Computed values

Task: estimate the r²SCAN result for a (101)-oriented MoMnAs2 surface [P21/m] (slab: large).
Answer: r²SCAN ΔE_ads(H) -0.10 eV, OH adsorption energy (r2SCAN) -0.769 eV and E_ads(H) − E_ads(OH) (r²SCAN) 0.66 eV

Task: estimate the r²SCAN result for the (121) surface of CeVO3 [Pnma].
Answer: r²SCAN ΔE_ads(H) -0.60 eV, CH3 adsorption energy (r2SCAN) 0.13 eV and E_ads(H) − E_ads(CH3) (r²SCAN) -0.73 eV

Q: What does r²SCAN give for a (103)-oriented Hf2Ag surface [I4/mmm] (slab: large)?
A: The r²SCAN ΔE_ads(H) is -1.33 eV.

Q: What does r²SCAN give for a (001)-oriented InVO2 surface [C2/m]?
A: The r²SCAN ΔE_ads(H) is 0.15 eV, the OH adsorption energy (r2SCAN) is -0.416 eV and the E_ads(H) − E_ads(OH) (r²SCAN) is 0.57 eV.

Task: estimate the r²SCAN result for a (111)-oriented Sr2Rh surface [Fm-3m].
Answer: r²SCAN ΔE_ads(H) -0.88 eV, CO adsorption energy (r2SCAN) -2.62 eV and E_ads(H) − E_ads(CO) (r²SCAN) 1.74 eV

Task: estimate the r²SCAN result for the (112) surface of Mn4Si7 [P-4c2].
Answer: r²SCAN ΔE_ads(H) -0.32 eV, r²SCAN ΔE_ads(S) -1.87 eV and r2SCAN-calculated ΔΔE_ads(H − S) 1.54 eV

Q: What does r²SCAN give for a (001)-oriented ThRh4B4 surface [P42/nmc]?
A: The r²SCAN ΔE_ads(H) is -0.41 eV, the r²SCAN ΔE_ads(S) is -1.731 eV and the r2SCAN-calculated ΔΔE_ads(H − S) is 1.33 eV.

Q: What does r²SCAN give for a (001)-oriented Ti4CO5 surface [C2/m]?
A: The r²SCAN ΔE_ads(H) is -0.52 eV.

Q: What does r²SCAN give for a (010)-oriented Zr2ZnN surface [Cmcm] (slab: large)?
A: The r²SCAN ΔE_ads(H) is -0.83 eV.

Task: estimate the r²SCAN result for the (011) surface of CuSO4 [Pnma].
Answer: r²SCAN ΔE_ads(H) -1.02 eV

Q: What does r²SCAN give for the (010) surface of Hf2B3 [Cmcm]?
A: The r²SCAN ΔE_ads(H) is -1.08 eV, the r²SCAN ΔE_ads(Cl) is -3.03 eV and the r2SCAN-calculated ΔΔE_ads(H − Cl) is 1.95 eV.

Task: estimate the r²SCAN result for a (111)-oriented Zr6Co7Al16 surface [Fm-3m].
Answer: r²SCAN ΔE_ads(H) -1.41 eV, CO adsorption energy (r2SCAN) -2.99 eV and E_ads(H) − E_ads(CO) (r²SCAN) 1.58 eV

Q: What does r²SCAN give for a (001)-oriented Hf3ZrN surface [Cm]?
A: The r²SCAN ΔE_ads(H) is -1.22 eV.

Q: What does r²SCAN give for a (111)-oriented HfNiRh2 surface [P4/mmm]?
A: The r²SCAN ΔE_ads(H) is -0.92 eV, the CO adsorption energy (r2SCAN) is -2.514 eV and the E_ads(H) − E_ads(CO) (r²SCAN) is 1.59 eV.

Task: estimate the r²SCAN result for the (100) surface of Ba2Ti5O9 [P4/mmm].
Answer: r²SCAN ΔE_ads(H) -0.805 eV

Q: What does r²SCAN give for a (114)-oriented TiMn2Al5 surface [I4/mmm]?
A: The r²SCAN ΔE_ads(H) is -0.62 eV, the r²SCAN ΔE_ads(S) is -1.98 eV and the r2SCAN-calculated ΔΔE_ads(H − S) is 1.36 eV.

Task: estimate the r²SCAN result for Zr6C5 [C2/m].
Answer: r²SCAN ΔE_ads(H) -1.16 eV

Q: What does r²SCAN give for a (210)-oriented FeNiSi surface [Pnma]?
A: The r²SCAN ΔE_ads(H) is -0.69 eV, the CH3 adsorption energy (r2SCAN) is 0.68 eV and the E_ads(H) − E_ads(CH3) (r²SCAN) is -1.37 eV.

Q: What does r²SCAN give for a (10-10)-oriented 413 MAX phase AlTi4N3 surface?
A: The r²SCAN ΔE_ads(H) is -0.82 eV, the OH adsorption energy (r2SCAN) is -1.98 eV and the E_ads(H) − E_ads(OH) (r²SCAN) is 1.16 eV.

Q: What does r²SCAN give for a (101)-oriented MnP-type zirconium monotelluride surface [Pnma]?
A: The r²SCAN ΔE_ads(H) is -1.16 eV.

Q: What does r²SCAN give for the (100) surface of NbO (niobium(II) oxide) [Pm-3m]?
A: The r²SCAN ΔE_ads(H) is -0.595 eV.

Q: What does r²SCAN give for a (111)-oriented TbCu4Ag surface [F-43m] (slab: large)?
A: The r²SCAN ΔE_ads(H) is -0.59 eV, the r²SCAN ΔE_ads(S) is -2.90 eV and the r2SCAN-calculated ΔΔE_ads(H − S) is 2.31 eV.

Q: What does r²SCAN give for a (10-11)-oriented ScZrMnNi3 surface [R3m]?
A: The r²SCAN ΔE_ads(H) is -1.066 eV, the CO adsorption energy (r2SCAN) is -2.92 eV and the E_ads(H) − E_ads(CO) (r²SCAN) is 1.85 eV.

Q: What does r²SCAN give for a (10-11)-oriented Nb2CuAl3 surface [R-3m]?
A: The r²SCAN ΔE_ads(H) is -0.705 eV.